Formula & Symmetry & Method & Theoretical band gap [eV] \\
\hline
trigonal ZrV2S3Se3 & P3m1, no. 156 & rVV10 & 0.00 \\